Task: estimate the DFT (r2SCAN) result for AgSeH (Ama2).
Answer: electron effective mass m_e* along the a direction 0.12 m_e, electron effective mass along b 0.22 m_e and m_e* along c 0.34 m_e